1. otherwise H-covered Si(111), band of the Si-Si stretch of SiH3 bonded to Si (mixed with the motion of the slab's own bonds; one mode per cell) at the reacting site after the step SiH4(g) → SiH3* + H* (at two neighbouring top atoms (bare Si and bare Si)), 1.2 nm² cell: DFT (PBEsol) (remark: the product may have lower forms) harmonic wavenumber 447 cm⁻¹
2. m-hafnium oxide, C<sub>i</sub> defect, charge +4, C1 symmetry, local vibrational mode: the 2nd highest of 4: RPBE at r2SCAN's lattice (remark: its lab check passed, but had no case like this; the structure may be metastable in r2SCAN) harmonic wavenumber 1001 cm⁻¹
3. α-cristobalite SiO<sub>2</sub>(101) surface with 4.9 single silanol groups per nm², band of the Hf-Cl stretch of Cl bonded to Hf (the lower in wavenumber of 2 such; one mode per cell) at the reacting site after the step O-HfCl3* + N2H4 → O-HfCl2(NHNH2)* + HCl (earlier: HfCl4 binds at O-H and loses Cl as HCl), 1.6 nm² supercell: r2SCAN+rVV10 (remark: such values missed their lab check in r2SCAN+rVV10; the product may have lower forms; less sure, as it couples to atoms that were held) harmonic wavenumber 317 cm⁻¹, harmonic freq. (deuterated, H → D) 319 cm⁻¹
4. beta-silicon nitride [P6<sub>3</sub>/m], (P<sub>Si</sub>–Mg<sub>Si</sub>) defect complex, charge 0, C1 symmetry, local vibrational mode: the only one, mainly a stretch of N-P: RPBE at r2SCAN's lattice harmonic wavenumber 1203 cm⁻¹